Formula	Space group	Theory	Remark	Enthalpy of mixing ΔH_mix from the Fm-3m end members GeS and GeTe [meV/atom]
Ge4TeS3	Pm-3m	PBEsol0	doubtful: it includes the strain energy of another functional's geometry	91.12